{"formula": "Si(110), with one H on each top Si atom", "case": "etch step (*Si)(*SiH)SiF2 → the surface without it + SiF2(g) (SiF2 leaving; once the site has reacted with 1 HF), 1.25 nm² cell", "xc": "r2SCAN+rVV10", "remark": "its k-points omit Γ, so the gap may be too wide", "theoretical energy gap Eg of the thin slab with its surface states prior to the reaction [eV]": 2.05, "theoretical energy gap Eg of the thin slab with its surface states at the transition state [eV]": 1.19, "theoretical post-step slab gap (thin slab, incl. surface states, free of gaseous products) [eV]": 1.86}
{"formula": "low-density amorphous InGaZnO4 (5.53 g/cm³)", "case": "Ga atom (neighbours O at 1.83, 1.85 and 1.90 Å; nearest metal Zn at 2.87 Å; 1.69 Å from the defect) with the most spin in its sphere at an O vacancy (charge +1; the missing O was bonded to 1 In, 1 Ga and 1 Zn; nearest metals Ga at 1.7 Å, Zn at 1.9 Å, In at 2.3 Å, Ga at 2.8 Å and Ga at 3.3 Å)", "xc": "DFT-r2SCAN", "remark": "a learned potential made the glass; this form is never the stable one in HSE06", "s contribution to the local spin moment in the PAW sphere [electrons]": 0.082, "p contribution to the atom's net spin in its projector augmented-wave (PAW) sphere [electrons]": 0.097, "atomic d spin population ρd within the PAW radius [electrons]": 0.010}
{"formula": "α-cristobalite SiO2(101) with 4.9 Q3 silanols (single Si-OH) per nm²", "case": "reaction O-Hf(C5H5)(NMe2)2* + O3 → O-Hf(NMe2)2(C5H5O3)* (oxidant's insertion; following O-H* + HfCp(NMe2)3 → O-Hf(C5H5)(NMe2)2* + HNMe2; the grafted Hf is bonded to one O of the surface), 1.63 nm² cell", "xc": "transition-state theory on r2SCAN+rVV10", "remark": "not checked against measurements; a lower path may exist; a spin crossing wasn't calculated; an electron probably moves on adsorption; its electronic state is in doubt; one determinant describes ozone poorly; the surface has already gained unpaired spins", "base-10 logarithm of the rate constant (s⁻¹) at 100 °C, with the adsorbed state as the initial state": 5.2, "base-10 logarithm of the rate constant (s⁻¹) at 200 °C, with the adsorbed state as the initial state": 6.5, "base-10 logarithm of the rate constant (s⁻¹) at 300 °C, with the adsorbed state as the initial state": 7.4, "base-10 logarithm of the rate constant (s⁻¹) at 400 °C, with the adsorbed state as the initial state": 8.0}
{"formula": "octafluorocyclobutane adsorbed on bare Ru(0001)", "case": "coverage 0.99 per nm², intact", "xc": "r2SCAN+rVV10", "adsorbate net charge from Bader analysis [e]": -0.10, "ΔWF on adsorption [eV]": -0.27}
{"formula": "bare Mo(110)", "case": "C atom (in CO; bonded to O, and to 3 Mo of the surface; one of 2 alike) of the adsorbed product of the step W(CO)5* → W(CO)4* + CO* (earlier: W(CO)6 dissociates at its bond to CO), coverage 0.89 per nm²", "xc": "r2SCAN on r2SCAN+rVV10 geometries", "remark": "the product may have lower forms", "Bader effective charge of carbon in the ground state [e]": 0.12, "Bader charge of C with the core hole (hole charge included) [e]": -0.48, "core-hole-induced increase in the adsorbate's Bader electron count (overestimates CT)": 1.11, "range of initial-state C 1s core-level shifts among like atoms (max − min) [eV]": 0.06}
{"formula": "monoclinic HfO2", "sg": "P21/c", "case": "N on O's site next to interstitial H, on the O site with 4 Hf neighbours at a mean 2.20 Å, net spin 1 μB at charge -1 and 0 μB at charge -2, in a metastable form at charge -1", "xc": "r2SCAN + one-dimensional multiphonon theory with HSE06 coupling", "remark": "one charge is never the lowest (negative U); the pair isn't bound at some charges; the host also self-traps holes; from an extrapolated curve; other routes probably dominate; near or past the s-wave limit, so it only shows fast capture; such values missed their lab check badly, and real capture can be far faster", "direct MPE hole capture cross section at 300 K (initial charge -2) [cm²]": 2.3e-14}